Computed values

zinc-blende mercury(II) selenide
functional: DFT-PBEsol
ΔEf: -0.21 eV/atom
lab value: formation enthalpy -58.6 kJ/mol, or -0.304 eV/atom (sphalerite)

Cu₃FeHf₄ in #123
functional: DFT-r2SCAN
ΔEf: -0.12 eV/atom